Cd4Ag4Bi3Sb in I4mm, No. 107 by DFT (LDA) => density of states within about 0.4 eV of the Fermi level 0.320 states/eV per atom
Nb2ZrTaW4Si4 in Amm2, No. 38 by MS-B86bl => energy of formation -0.3 eV per atom
Mo3TiSe4Te4 in Pm, No. 6 by r2SCAN+rVV10 => density 6.750 g/cm³, mean distance to the nearest neighbour 2.593 Å, lattice constant a 6.027 Å, lattice constant b 3.423 Å, lattice constant c 13.87 Å, β of the conventional cell 91.99 °
carbon ditelluride in P4_2/mnm, No. 136 by rMS-RPBEl => hole mass (harmonic mean over directions) 0.503 m_e
Pb5Sn2Se7 in Immm, No. 71 by DFT-r2SCAN => lattice constant a 4.337 Å, lattice constant b 6.138 Å, lattice constant c 30.38 Å, density 7.500 g/cm³, mean distance to the nearest neighbour 3.047 Å
K2HfHF5 in Amm2 by B3PW91 => calculated band gap 6.9 eV
BaSn in P6_3/mmc, No. 194 by DFT-PBEsol (remark: doubtful) => density of states within about 0.2 eV of the Fermi level 1.040 states/eV per atom, mean Fermi velocity 3.799 10⁵ m/s
GaAl3P4 in Pmm2, No. 25, (100) biaxial strain, ε = +0.75% by DFT-PBEsol => lattice constant a 3.848 Å, lattice constant b 7.789 Å, lattice constant c 5.497 Å, density 2.767 g/cm³, mean distance to the nearest neighbour 2.370 Å, shortest distance from Ga to its first shell of neighbours 2.366 Å
PbSnS2 in P-1, No. 2 by rev-vdW-DF2 => hole mass (harmonic mean over directions) 0.211 m_e
HfTaSeTe3 in Pm, No. 6, (001) biaxial strain, ε = +1% by r2SCAN+rVV10 => longest distance from Se to its first shell of neighbours 2.652 Å, strain normal to the (001) plane -0.648 %
Ca2ZnSb2 in C2/m, No. 12 by DFT-PBEsol => volume 26 Å³ per atom
IrCo3Ni in Imm2, No. 44 by DFT-PBEsol => energy of formation 0.0 eV per atom
Ag6PO5Br in F-43m, No. 216 by DFT-r2SCAN => energy of formation -0.8 eV per atom
MgZnPbTiO6 in R3, No. 146 by DFT-PBEsol => mean electron mass 0.44 electron masses
Na4Si3Ge in Pmm2, No. 25, lattice parameters set to Na4Ga3Ge values by AM05 => density of states within about 0.2 eV of the Fermi level 0.413 states/eV per atom
Hf4Pt3Co in Pm, No. 6 by DFT-PBEsol => lowest optical phonon at the zone centre (negative if imaginary) 63.34 cm⁻¹
BaAgBi in P6_3/mmc, No. 194, (11-20) biaxial strain, ε = -3% by PBE0 (remark: doubtful: the k-points may have missed a band edge, or a crossing of bands) => calculated smallest direct gap 0.530 eV
FePtAl2 in P4/mmm, No. 123 by HSE12s => elastic Debye temperature 456.5 K
VNi in Pm-3m, No. 221 by DFT-r2SCAN (remark: doubtful: the cell is unstable against strain in DFT) => elastic constant C11 142.3 GPa, elastic constant C12 207.6 GPa, elastic constant C44 120.4 GPa
Mn2CoInN in P4/mmm, -2% biaxial strain in the (001) plane by DFT-PBEsol => volume 11 Å³ per atom
GeH2ClI in Pna2_1, No. 33 by HSE06+D3 => calculated band gap 4.7 eV
V3GeN in Cmcm, +1.2% biaxial strain in the (001) plane by DFT-r2SCAN => longest distance from V to its first shell of neighbours 2.026 Å, strain normal to the (001) plane -0.998 %
Pd8Ni3Pt in P1, +1.6% uniaxial strain along [100] by DFT-PBEsol => calculated band gap 0.0 eV
Ni2AuIn in P4_2/mmc, No. 131 by DFT-r2SCAN => density of states within about 0.4 eV of the Fermi level 0.618 states/eV per atom, energy relative to the Fm-3m order 40.98 meV/atom